DFT results

magnesium zinc oxide (MgZnO2) (Pmn2_1, #31), (1 0 0) surface plane, film thickness 8.2 Å by DFT (PBE) => electron affinity 3.61 eV
TlF-I (P4/nmm, #129), two-dimensional crystal, 1 ML by DFT (LDA) => electron affinity 2.56 eV